Simulation summary

Task: estimate the PET-MAD-S 1.6 (machine-learned potential) result for Au₂CuSn₃ (space group #193) (remark: without LO-TO splitting).
Answer: highest Γ-point phonon frequency 192 cm^-1

Q: What does LDA give for ordered Ba₀.₅Sr₀.₅RuO₃ (space group #44) (-1% (001) biaxial strain)?
A: The volume per atom is 11.8 Å^3/atom.

Q: What does LDA give for Ni₃Fe (space group #225) (remark: doubtful: it includes the strain energy of another functional's geometry)?
A: The energy relative to the Pmmn phase is 107.3 meV per atom.

Task: estimate the revTPSS result for HfZr₂NbO₈ (space group #115) (+3% (110) biaxial strain) (remark: doubtful).
Answer: density of electronic states g(E) within roughly 0.4 eV on either side of the Fermi level 0.247 states/eV per atom